DFT results

[r2SCAN ΔSCF on r2SCAN+rVV10 geometries] bare W(110) surface, surface W atom (bonded to H and 10 W; level with the adsorbate-free surface's top heavy atom; one of 2 alike) beside reacted Ti(NMe2)4 (split into C8H23N4Ti (on W) and H (on W)), θ = 0.88 nm⁻² (remark: its lab check passed, but had no case like this; other products may be lower): core-level W 4f7/2 binding energy (from the Fermi level, calibrated to one measured line) = 31.13 eV, core-level W 4f7/2 binding-energy shift (relative to the substrate's own line) = -0.27 eV, initial-state part of the W 4f7/2 shift (relative to the substrate's own line) = -0.09 eV, final-state (screening) part of the W 4f7/2 shift (relative to the substrate's own line) = -0.18 eV